Compound, Symmetry, Functional, Theoretical Eg^dir [eV]
RbAuBr4, P2_1/c, HSE06, 2.53
Zr2SbSe5I, C2/m, HSE06, 1.09